* Ga6AlBAs8 (space group Pm), neutral antisite Al on the Ga sublattice (site 5 of 6), 64-atom cell: BEEF-vdW calculated max. energy gap near E_F 0.348 eV, calculated gap between the highest occupied and lowest unoccupied levels 0.348 eV
* BeO (space group Pm-3n): PBEsol+D3(BJ) calculated max. energy gap near E_F 5.533 eV, calculated gap between the highest occupied and lowest unoccupied levels 5.533 eV [experiment: BeO (P63mc): band gap = 10.59 eV (ground-state structure, not zinc-blende; at Γ)]
* MgZnSeTe (space group R3m), substitutional P on the Se site, 1 in 16: HSE06 calculated max. energy gap near E_F 2.442 eV, calculated gap between the highest occupied and lowest unoccupied levels 0.000 eV
* HgGa4P4Se (space group Cm), substitutional Sn on the P site (site 1 of 4), 1 in 12: HSE06 calculated max. energy gap near E_F 0.989 eV, calculated gap between the highest occupied and lowest unoccupied levels 0.000 eV
* BeCdSSe (space group P3m1), neutral Be-on-Cd antisite, 36-atom cell: PBEsol calculated max. energy gap near E_F 1.167 eV, calculated gap between the highest occupied and lowest unoccupied levels 1.167 eV
* Na5Co2S4Br (space group I4mm), neutral Co vacancy, 36-atom cell: HISS calculated max. energy gap near E_F 2.772 eV, calculated gap between the highest occupied and lowest unoccupied levels 0.878 eV, net magnetic moment of the simulation cell (spin only) 1 μB, max. atomic spin moment m_s 2.458 μB
* SnSiO3 (space group R-3), neutral Li in an interstitial position, 30-atom cell: r²SCAN calculated max. energy gap near E_F 2.219 eV, calculated gap between the highest occupied and lowest unoccupied levels 0.000 eV
* SrCaHf2O6 (space group Imm2), neutral O vacancy (site 1 of 3), 30-atom cell: DD-r2SCANH calculated max. energy gap near E_F 3.607 eV, calculated gap between the highest occupied and lowest unoccupied levels 2.561 eV
* CsRb2YI6 (space group R3): SCAN+rVV10 calculated max. energy gap near E_F 4.027 eV, calculated gap between the highest occupied and lowest unoccupied levels 4.027 eV
* KBa2BiO (space group P2/m), substitutional S on the O site, 1 in 6: RS-DDH calculated max. energy gap near E_F 0.814 eV, calculated gap between the highest occupied and lowest unoccupied levels 0.814 eV
* cubic BAs (space group F-43m), substitutional Pd on the B site, 1 in 27: mBEEF calculated max. energy gap near E_F 0.334 eV, calculated gap between the highest occupied and lowest unoccupied levels 0.000 eV [experiment: undoped BAs (zincblende, F-43m): band gap = 1.82 eV]
* YAgHfS4 (space group Imma), neutral antisite S on the Hf sublattice, 28-atom cell: r²SCAN calculated max. energy gap near E_F 0.564 eV, calculated gap between the highest occupied and lowest unoccupied levels 0.564 eV
* YCu2BiO2Se2 (space group P4mm): HSE06 calculated max. energy gap near E_F 1.393 eV, calculated gap between the highest occupied and lowest unoccupied levels 1.393 eV
* Sc2H2ClBr3 (space group P3m1), substitutional Te on the Br site (site 3 of 3), 1 in 12: r2SCAN+D3(BJ) calculated max. energy gap near E_F 1.994 eV, calculated gap between the highest occupied and lowest unoccupied levels 0.000 eV
* orthorhombic Sb2S3: HISS calculated max. energy gap near E_F 2.053 eV, calculated gap between the highest occupied and lowest unoccupied levels 2.053 eV [experiment: band gap = 1.78 eV (298 K, direct)]
* Cd6ZnSe3Te4 (space group Cm), substitutional Sb on the Te site (site 3 of 4), 8.33% Sb: HSE06 calculated max. energy gap near E_F 0.937 eV, calculated gap between the highest occupied and lowest unoccupied levels 0.000 eV
* Mg2Zn5O7 (space group R-3m): r²SCAN calculated max. energy gap near E_F 2.336 eV, calculated gap between the highest occupied and lowest unoccupied levels 2.336 eV
* InAl3P4 (space group P-4m2), substitutional Ga on the Al site (site 1 of 2), 1 in 12: DD-RSH-CAM calculated max. energy gap near E_F 2.373 eV, calculated gap between the highest occupied and lowest unoccupied levels 2.373 eV
* K2PdS2 (space group Immm): DD-RSH-CAM calculated max. energy gap near E_F 2.971 eV, calculated gap between the highest occupied and lowest unoccupied levels 2.971 eV
* wurtzite ZnS (space group P63mc), substitutional Na on the Zn site, 1 in 18: r²SCAN calculated max. energy gap near E_F 2.733 eV, calculated gap between the highest occupied and lowest unoccupied levels 0.000 eV [experiment: undoped ZnS (2H, P63mc): band gap = 3.91 eV (2 K, gap at Gamma)]
* BaSrSi (space group Pnma): PBE0 calculated max. energy gap near E_F 0.945 eV, calculated gap between the highest occupied and lowest unoccupied levels 0.945 eV
* Cd3Zn3S4Te2 (space group Cm): TASK calculated max. energy gap near E_F 1.808 eV, calculated gap between the highest occupied and lowest unoccupied levels 1.808 eV
* delafossite KCeS2: PBEsol calculated max. energy gap near E_F 2.241 eV, calculated gap between the highest occupied and lowest unoccupied levels 0.000 eV
* Bi2Sb4SeTe8 (space group P3m1), neutral antisite Bi on the Te sublattice (site 3 of 8), 45-atom cell: HSE06+D3(BJ) calculated max. energy gap near E_F 0.361 eV, calculated gap between the highest occupied and lowest unoccupied levels 0.000 eV